Computed values

We ran PBEsol ΔSCF on r2SCAN+rVV10 geometries on a Cl atom (in Cl3Si; bonded to Si; one of 3 alike) of the adsorbed product of the step Ge-H* + SiCl4 → Ge-SiCl3* + HCl on H-terminated Ge(100)-(2×1) (one H per dimer atom) (adsorption density 0.78 nm⁻²) (remark: its lab check passed, but had no case like this; the product may have lower forms) and found that its E_B(Cl 2p3/2) (adsorbate-free surface E_vac = 0, calibrated to one experimental line) is 204.28 eV.

When dissolved Na in ZrC [Fm-3m] (rich limits set by the pure elements or spontaneous vacancies, ignoring other compounds) is calculated with RPBE on r2SCAN geometries (remark: the same calculation in r2SCAN missed its lab check), the equilibrium E_a for Zr-vacancy-assisted diffusion from the ground-state site, Zr-rich is 8.91 eV and the equilibrium activation energy Q for diffusion via Zr vacancies in the C-rich limit, measured from its lowest-energy site is 8.03 eV.

We ran HSE06 on r2SCAN geometries on an O atom (bonded to 1 In and 3 Zn; 3.42 Å from the defect) at an O vacancy holding one H (charge -1; as H on metal; the missing O was bonded to 1 In and 3 Zn; nearest metals In at 1.5 Å, Zn at 1.8 Å, Zn at 1.9 Å, Zn at 2.2 Å and In at 3.3 Å) in amorphous In-Zn oxide (In:Zn = 1:3) (remark: such values missed their lab check; a learned potential made the glass; it may ionize in a larger cell; metals trap two of the electrons, and in HSE06 such forms are almost never as stable as charge +1) and found that its C_Q (e²qQ/h) of ¹⁷O is 1.55 MHz.

We ran LAK on r2SCAN geometries on an O atom (bonded to 3 Ga; to 3 Ga and 1 Zn without the defect; 3.55 Å from the defect) at an O vacancy holding one H (charge +1; as H on metal; the missing O was bonded to 1 In, 1 Ga and 2 Zn; nearest metals Zn at 1.9 Å, Zn at 1.9 Å, In at 2.2 Å, Ga at 2.5 Å and Ga at 3.6 Å) in amorphous In-Ga-Zn oxide (In:Ga:Zn = 1:4:1) (remark: such values missed their lab check; a learned potential made the glass) and found that its C_Q (e²qQ/h) of ¹⁷O is 4.92 MHz.

We ran HSE on a near-interface oxygen vacancy in the Al2O3/In-terminated InP(001) stack (5.8 Å into the amorphous Al2O3 from interface 2, the lower cation-terminated (001) face of InP against Al2O3, at a site bonded to 3 Al) (remark: one site in one model) and found that its net spin magnetic moment in charge state +2 is 0.00 μ_B and its smallest Al-Al interatomic distance across the vacant site (charge state +2) is 4.00 Å.

We ran DD-PBE0 on HSE06 geometries on a defect pair of a C-on-Al substitution and a C-on-Al substitution (C_Al–C_Al) in corundum (Al2O3) (charge +3, spin 1/2, about C1 symmetry, nucleus: O with 4 Al at 1.87 to 2.05 Å, 2.47 Å from the atom with the most spin) and found that its a_iso(¹⁷O) is -19.7 MHz, its uniaxial hyperfine constant b of the oxygen-17 nucleus (A∥ = a + 2b) is -19.8 MHz, its C_Q(¹⁷O) is 0.84 MHz and its spin density integrated over the atom's Voronoi cell is 0.110 electrons.

When an O atom (bonded to C; O-C 1.15 Å) of intact adsorbed Mo(CO)6 on clean (100) surface of MgO (adsorption density 0.71 nm⁻²) is calculated with r2SCAN ΔSCF on r2SCAN+rVV10 geometries (remark: not checked against measurements; a bond of the surface opens), the ΔE_B(O 1s) vs. O bonded to C in gas-phase molybdenum hexacarbonyl is -2.47 eV, the initial-state part of the O 1s shift (relative to O bonded to C in gaseous hexacarbonylmolybdenum) is -1.58 eV and the final-state (screening) part of the O 1s shift (relative to O bonded to C in gaseous hexacarbonylmolybdenum) is -0.89 eV.

When acid-hydrolytic Ge-H bond rupture in the GeH2(SiH3)-H cluster of SiGe with H3O⁺ in water (3 more waters included explicitly, 1 mol dm⁻³ etchant, proceeds directly with no adduct) is calculated with ωB97M-V/SMD//B3LYP-D4 (remark: this method missed its lab check; ωB97M-V's barriers for Ge and SiGe are far above those from measured etch rates), the gas-phase electronic contribution to the activation free energy at 25 °C is 69.6 kJ/mol, the continuum solvation correction ΔΔG_solv to the free-energy barrier at 25 °C is 25.6 kJ/mol, the zero-point correction to the Gibbs free energy barrier at 25 °C is 2.6 kJ/mol, the thermal contribution to the activation enthalpy (excluding zero-point energy) at 25 °C is -1.4 kJ/mol and the entropy term (-TΔS) of the free energy barrier at 25 °C is 51.4 kJ/mol.

When Gd-doped monoclinic HfO2 (P21/c) with Gd on 12.5% of cation sites and charge-compensating vacancies on 3.12% of O sites (epitaxial constraint: polar phase (001), biaxial strain +2%, orientation of lowest energy for this phase, 1 SQS, Hf28Gd4O62) is calculated with DFT-LDA (remark: not checked against measurements), the energy relative to the polar o-phase (Pca2_1) film is -49.2 meV per formula unit.

We ran PBEsol ΔSCF on r2SCAN+rVV10 geometries on a surface Hf atom (bonded to 7 O, and to F of the adsorbate; 1.6 Å below the adsorbate-free surface's top heavy atom) beside intact adsorbed SiF2 on non-crystalline HfO2 carrying 6.7 OH per nm² of surface (adsorption density 0.84 nm⁻²) (remark: its lab check passed, but had no case like this; one small patch, and a learned potential made the glass; less sure for a transition metal in a compound) and found that its ΔE_B(Hf 4f7/2) relative to the substrate line is 0.92 eV.

When the band of the symmetric Si-C stretch of CH3 bonded to Si (mixed with the symmetric Si-O stretch of O bonded to two Si; one mode per cell) at the reacting site before the step O-SiMe3* + ZnEt2 → O-ZnEt* + SiMe3Et (earlier: SiMe3(NMe2) binds at O-H and loses NMe2 as HNMe2) on alpha-cristobalite SiO2 (101) surface carrying 4.9 × 10¹⁴ single silanols/cm² (supercell cross-section 1.6 nm²) is calculated with rev-vdW-DF2 (remark: such values missed their lab check in r2SCAN+rVV10; less sure, as it couples to atoms that were held), the harmonic frequency ω is 579 cm-1.

When a Zn atom (bonded to 4 O; 3.76 Å from the defect) at an O vacancy holding one H (charge -1; as H on metal; the missing O was bonded to 3 In; nearest metals In at 2.1 Å, In at 2.6 Å, In at 2.6 Å, Ga at 2.6 Å and Ga at 3.1 Å) in a-InGaZnO (In:Ga:Zn = 2:1:3) is calculated with r²SCAN (remark: such values missed their lab check; a learned potential made the glass; the structure isn't a minimum in HSE06; it may ionize in a larger cell; metals trap two of the electrons, and in HSE06 such forms are almost never as stable as charge +1), the nuclear quadrupole coupling constant C_Q of ⁶⁷Zn is 15.0 MHz and the electric-field-gradient (EFG) asymmetry η is 0.53.